Simulation summary

Calculations on InB3Sb2As2 (space group No. 160) with PET-OMAD-S (machine-learned potential) yield a V/N of 18.9 Å3/atom.
With HSE06 hybrid DFT, we obtain for CaYB4 (space group P6/mmm) a V/N of 12.1 Å3/atom.
Calculations on Rb2In2PbSn (space group No. 99) with OFR2 yield a V/N of 35.7 Å3/atom.
Calculations on Pd3Ag (space group Cmmm) with r2SCAN meta-GGA yield a V/N of 15.4 Å3/atom.